Simulation summary

compound	symmetry	case	method	remark	result
reaction Me-amd* → CH3CNCH3* + CH3N* on Si-terminated IrSi(011) (axes b < a < c)	-	Me-amd: N,N'-dimethylacetamidinate	rev-vdW-DF2	not checked against measurements	reaction energy relative to isolated adsorbed species, without coadsorbate interactions 0.52 eV
clean (0001) facet of Ru	-	reaction Ru(tmm)(CO)3 → C7H5O3Ru* + H* (by C-H scission; Ru(tmm)(CO)3 = tricarbonyl(trimethylenemethane)ruthenium) at a full inhibitor layer of ethanol (bound by EtOH → C2H5O* + ½ H2; 5.7 per nm²), less one molecule per cell,, 1.57 nm² cell	r2SCAN+rVV10	the inhibitors move aside, over an unknown barrier	transition-state Bader charge of the reacting C atom -0.38 e; transition-state Bader charge of the reacting H atom -0.06 e
COOH(a) → CO(a) + OH(a) at the Si-terminated CoSi2(111) surface	-	-	r2SCAN+rVV10//rev-vdW-DF2	the same calculation in rev-vdW-DF2 missed its lab check	activation energy from the adsorbed reactant 0.87 eV
gaseous TiBr3⁻	-	triplet, anion of: titanium tribromide	ωB97X-D3(BJ)	-	shortest center-to-ligand Ti-Br distance 2.479 Å; longest Ti–Br distance from the central atom to a ligand 2.496 Å; narrowest Br–Ti–Br angle 112 degrees; largest ∠Br–Ti–Br 124 degrees
rearrangement of adsorbed Ta(CH3O)(NH3) to adsorbed Ta(CH3OH)(NH2) on the N-terminated (10-11) surface of ε-TaN	-	-	rev-vdW-DF2	-	TS N···H distance (bond cleavage) 1.41 Å; TS O···H distance (bond formation) 1.17 Å; TS imaginary mode frequency with a frozen slab (absolute value) 991 cm⁻¹; total net Bader charge of the adsorbed species in the TS geometry 0.78 e; ZPE correction to the forward barrier -0.13 eV
BBr3 on the (110) surface of molybdenum	-	-	detailed balance with unit sticking on optB88-vdW//rev-vdW-DF2	the same calculation in rev-vdW-DF2 missed its lab check on binding energies; some starts fell apart, so it may be short-lived	log₁₀ of the desorption rate coefficient in s⁻¹ at 200 °C 7.8; log₁₀ of the desorption rate coefficient in s⁻¹ at 300 °C 9.2; log₁₀ of the desorption rate coefficient in s⁻¹ at 400 °C 10.2
Ge on B's site beside an adatom of H in free-standing monolayer h-BN	-	-	r2SCAN+rVV10	such values missed their lab check	(0/+1) donor level above the valence band -0.95 eV; CTL (+1/0) w.r.t. vacuum -6.99 eV; (-1/0) acceptor level above the valence band 5.13 eV; CTL (0/-1) w.r.t. vacuum -0.91 eV
one N atom replacing one O atom in a-InGaZnO4	-	mean over sites	HSE06 (relaxed in HSE06)	a learned potential made the glass; not checked against measurements, and a related check on crystals missed	effective correlation energy U_eff 0.15 eV
an isolated pair of neutral Tc and Cs atoms	-	lowest electronic state found, classical scattering by the repulsive part of the potential, by centre-of-mass energy	scalar-relativistic LDA	not checked against measurements	transport cross-section σtr at E = 100 eV 5.44 Å²; transport cross-section σtr at E = 300 eV 3.52 Å²; transport cross-section σtr at E = 1000 eV 1.96 Å²; transport cross-section σtr at E = 3000 eV 1.06 Å²
(111)-stacked superlattice of perovskite-structured SrTiO3 and CaZrO3	-	2 and 2 cation planes in turn, stress-free, space group R3, pseudocubic axes a ≤ b ≤ c	PBEsol	not checked against measurements; omits the quantum motion that keeps real SrTiO3 non-polar	average polar shift of Ti in the a direction 0.104 Å; average b-axis polar displacement of titanium atoms 0.104 Å; mean Ti polar displacement along the c axis 0.104 Å
gas-phase reaction B(NEt2)3 → BH(NEt2)2 + EtN=CHMe	-	-	ωB97M-V//PBE0-D3(BJ)	not checked against measurements	reaction enthalpy at 298 K 136.0 kJ/mol; Gibbs free energy change of the reaction at 298 K and 1 bar 72 kJ/mol; Gibbs free energy change of the reaction at 500 K and 1 bar 25 kJ/mol; Gibbs free energy change of the reaction at 700 K and 1 bar -21 kJ/mol
MgO (magnesium monoxide)	Fm-3m, cubic	oxygen self-interstitial (O_i), charge -2, atom: O with 4 Mg at 1.83 Å and 4 O at 2.31 Å, part of the defect	HSE06 ΔSCF on r2SCAN geometries	such values missed their lab check	O 1s core-level shift (CLS) referenced to the ideal bulk crystal -4.32 eV
H at the coincidence interface of Cu(111) with β-Si3N4(0001)	-	one solute atom per 0.50 nm², matched at 9:1 surface cells, rotated by 0°, Si3N4 strained by -0.3% and -0.3%	RPBE	the same calculation in r2SCAN missed its lab check; an idealized interface, with no sites tried inside the Si3N4; the fracture surfaces are metastable; the conductor would break within itself first; includes a transfer of charge that parted faces wouldn't have	change in ideal work of separation per segregant atom, Rice-Wang thermodynamic model, segregant on the Si3N4 fracture surface (negative if embrittling) -0.83 eV
amorphous indium-gallium oxide (3:1 In:Ga)	-	O atom (bonded to 4 In; 2.48 Å from the defect) at an O vacancy (charge +2; the missing O was bonded to 4 In; nearest metals In at 2.0 Å, In at 2.2 Å, In at 2.3 Å, In at 3.0 Å and Ga at 3.2 Å)	r2SCAN	not checked against measurements; a learned potential made the glass; without the cell's charged background, about 0.2 eV higher per unit of positive charge; with the core hole its sign may differ	O 1s BE shift (initial state only) vs. mean O BE of the defect-free film 0.52 eV; initial-state O 1s core-level binding energy shift relative to the same atom in the defect-free structure 0.67 eV
Cl-terminated Si0.5Ge0.5(100)-(2×1) (one Cl per dimer atom) after adsorption of 6.5 O atoms/nm²	-	reaction H2O(g) → O(surface) + H2(g), 1.23 nm² cell	HSE06//r2SCAN+rVV10	r2SCAN+rVV10 missed its lab check on metals; a rebuilt layer, which a real surface needn't reach; one random arrangement of the alloy	mean energy of reaction for building up this coverage from zero -1.05 eV
a-HfO2 (6.7 OH/nm²)	-	reaction O-H* + Hf(MeCp)2Me(OMe) → O-Hf(MeCp)2(OMe)* + CH4 (Hf(MeCp)2Me(OMe) = methoxo(methyl)bis(methylcyclopentadienyl)hafnium) at a full inhibitor layer of butanethiol (bound by BuSH + OH* → C4H9S* + H2O; 3.3 per nm²), less one molecule per cell,, 1.19 nm² cell	r2SCAN+rVV10	one patch of a glass that a learned potential made	transition-state Bader charge of the reacting O atom -1.29 e; transition-state Bader charge of the reacting H atom 0.50 e; transition-state Bader charge of the reacting Hf atom 2.35 e; transition-state Bader charge of the reacting C atom -0.44 e
Al2O3 with an amorphous structure	-	reaction Al-O + H2 → Al-H + H-O of one molecule with one Al-O bond, at one 1.79 Å bond picked as typical, with the attacked Al bonded to 5 O, and the leaving O to 3 Al at angles of 121° and 129° to the bond	PBE0-D3(BJ) on r2SCAN+rVV10 geometries	a learned potential made the glass; the attacked bond doesn't fully break	theoretical HOMO–LUMO gap of the product cell at Γ 5.97 eV
Ag (metallic silver)	Fm-3m, cubic	freestanding 0.24-nm-thick (111)-oriented thin film, 1 atomic layer	PBEsol + non-self-consistent spin-orbit coupling on rescaled r2SCAN geometries	-	Fermi-level DOS per atom 0.252 states/(eV atom)
MoCl5 adsorbed on the Mo/N-terminated (001) surface of β-Mo2N	-	-	detailed balance with unit sticking on rev-vdW-DF2	this method missed its lab check on binding energies	log₁₀ of the desorption rate coefficient in s⁻¹ at 200 °C -51.6; log₁₀ of the desorption rate coefficient in s⁻¹ at 300 °C -39.3; log₁₀ of the desorption rate coefficient in s⁻¹ at 400 °C -30.7
uncovered (111) face of copper	-	surface Cu atom (bonded to 9 Cu, and to C of the adsorbate; 0.1 Å above the adsorbate-free surface's top heavy atom) beside intact adsorbed hexafluoroacetylacetone (enol), coverage 1.14 per nm²	r2SCAN+rVV10	-	min. Cu-Cu bond distance 2.50 Å; Cu-Cu bond length (max) 2.58 Å; surface–adsorbate Cu–C bond length 2.05 Å
aqueous-phase reaction [Hg(NH3)2(H2O)2]²⁺ + NH3 → [Hg(NH3)3(H2O)2]²⁺	-	-	ωB97M-V/SMD//B3LYP-D4 with 12 explicit outer waters	this method missed its lab check; the method's mean absolute error on like measurements is 1.8 log units	log10 of the complex formation constant at 25 °C 3.2; ΔG° of reaction at 25 °C -18.0 kJ/mol
one Y atom on free-standing monolayer 1H-MoS2 with a vacancy of one Mo and three of its S neighbours (cut from the upper face)	-	-	RPBE on r2SCAN+rVV10 geometries	the same calculation in r2SCAN+rVV10 missed its lab check	depth of the deepest binding site below the free-atom energy (positive if bound) 5.78 eV; transition-state energy for penetration relative to the free atom -5.12 eV; energy at the most stable site relative to an adatom on the pristine sheet -3.99 eV; energy at the through-sheet saddle point with respect to an adatom on the defect-free sheet -3.33 eV
B-substituted Si3Ge (P-4m2, 12.5% of the Ge sublattice, dopant concentration 1.5×10²¹ cm⁻³)	-	ordered alloy, periodic array of neutral dopants, at the undoped r2SCAN lattice, no spin-orbit coupling	LAK on r2SCAN geometries	not checked against measurements	energy of the conduction valley at 0.33 of the way from Γ to Z relative to the band edge (undoped host) 0.156 eV; change on doping in the energy of the conduction valley at 0.33 of the way from Γ to Z relative to the band edge -0.019 eV
wurtzite-type AlN with calcium substituted on 16.7% and silicon on 16.7% of the cation sites	-	stress-free, one quasi-random Al32Ca8Si8N48 cell, single domain	HSE06	the same calculation in r2SCAN+rVV10 missed its lab check; functionals disagree widely	piezo coefficient d33 4.5 pm/V; d33,f piezo coefficient of a clamped thin film (c-axis direction) 2.77 pm/V